Cleavage along the (100) plane of beryllium telluride (BeTe) in #216 (cleaved between atomic layers 1.42 Å apart, one surface Be-terminated and the other Te-terminated) was studied in r2SCAN (remark: not checked against measurements), where its ideal cleavage strength (rigid separation) equals 23.2 GPa and its opening displacement at peak traction equals 0.95 Å.